Q: What does r2SCAN give for Ta2MnAl3(20-21) surface (P63/mmc)?
A: The γ_surf is 2.1 J m-2.

Q: What does r2SCAN give for B2 NiSi(221) surface (spin-paired calculation) (remark: perhaps lowered by a distortion)?
A: The γ_surf is 0.4 J m-2.